DFT results

## HgSnSe (No. 156)
DFT (PBEsol) results
E_form: -0.24 eV atom⁻¹

## Bi2AlGaO6 (No. 27)
DFT (PBEsol) results
E_form: -1.90 eV atom⁻¹

## Mg4ZnSTeSe3 (P1)
DFT-LDA results
remark: doubtful: it includes the strain energy of another functional's geometry
E_form: -1.07 eV atom⁻¹

## Ag3Cu4 (No. 8)
r2SCAN meta-GGA results
E_form: 0.10 eV atom⁻¹

## Cu2AlGaBr8 (No. 5)
r2SCAN meta-GGA results
E_form: -1.01 eV atom⁻¹

## Ba4CuAu3As4 (No. 44)
DFT (PBEsol) results
E_form: -0.88 eV atom⁻¹

## Sr2Pt3ZnGe4 (No. 115)
HSE06 hybrid DFT results
E_form: -0.77 eV atom⁻¹

## LaRhPF (No. 129)
SevenNet-l3i5 (machine-learned potential) results
E_form: -1.91 eV atom⁻¹

## La4Ag2O (No. 139)
DFT (PBEsol) results
E_form: -0.91 eV atom⁻¹

## CaMgP2Te6 (No. 146)
SCAN results
remark: doubtful: it includes the strain energy of another functional's geometry
E_form: -0.50 eV atom⁻¹

## scandium sesquitelluride (No. 148)
r2SCAN meta-GGA results
E_form: -1.46 eV atom⁻¹

## Pd7Au5 (C2/m)
r2SCAN meta-GGA results
E_form: -0.06 eV atom⁻¹

## ZrBi (No. 198)
PET-OMAD-S (machine-learned potential) results
E_form: -0.49 eV atom⁻¹

## HfTaSe2Te2 (No. 10)
rVV10 results
E_form: -0.73 eV atom⁻¹

## Au3Ag7 (No. 12)
OFR2 results
remark: doubtful: it includes the strain energy of another functional's geometry
E_form: -0.05 eV atom⁻¹

## HfZrNb2Sn2 (No. 107)
PET-OMat-S (machine-learned potential) results
E_form: -0.35 eV atom⁻¹